DFT results

When fluorine substituting for oxygen in amorphous indium gallium zinc oxide (In:Ga:Zn = 3:2:1) is calculated with HISS (remark: a learned potential made the glass; not checked against measurements; some of the neutral vacancies are shallow in r2SCAN, and may ionise in a larger cell), the standard deviation over sites of the Fermi level, counted upwards from the conduction band minimum, at which the ion takes two electrons and parts into a neutral O vacancy and a distant ion (charge +1) is 0.19 eV.

When the (Liᵢ–In_Ge) defect complex in alpha-germanium (charge-state-specific ground-state geometry) is calculated with DFT-r2SCAN, the defect relaxation volume for q = 0 is 18.0 Å3, the dE_f/dε for biaxial strain in the (001) plane, tension positive, q = 0 is -105 meV/%, the strain sensitivity of the defect formation energy under [110] uniaxial tensile stress, signed minimum over orientations (q = 0) is -58 meV/% and the strain sensitivity of the defect formation energy under [110] uniaxial tensile stress, signed maximum over orientations (q = 0) is -45 meV/%.

We ran HSE06 + transition-state theory with a kT/h prefactor on a Si dangling bond (backed by three O) near the interface of SiO2 on Si(001) (model 4) (3.3 Å into the amorphous SiO2 from interface 1, total charge +1, reaction: Si-H + H on an anion → bare Si + H2) (remark: one path at one site in one model; this method missed its lab check) and found that its log10(k_forward [s⁻¹]), ZPE included, at 125 °C is 1.8, its log10(k_forward [s⁻¹]), ZPE included, at 400 °C is 6.6, its log10 of the backward rate constant in s⁻¹, including ZPE correction, at 125 °C is 10.5 and its log10 of the backward rate constant in s⁻¹, including ZPE correction, at 400 °C is 11.7.

We ran PBEsol at r²SCAN's lattice on Ge on Zr's site next to interstitial O in monoclinic ZrO2 (P21/c) (charge +1, C1 symmetry, local vibrational mode: the only one, mainly a stretch of O-O) (remark: its lab check passed, but had no case like this) and found that its harmonic wavenumber is 1059 1/cm.